[r²SCAN+rVV10] PtSSe (Se-Pt-S from the bottom) on GaS bilayer in AbbA AcB stacking, registry given bottom first, anions in caps, strained to a shared lattice constant a (remark: not checked against measurements): total energy relative to the AbbA BaC-stacked bilayer = 66.73 meV per unit cell, interlayer gap Δz between the interfacial atomic planes = 3.847 Å, potential step (top vacuum minus bottom vacuum) = -782.1 mV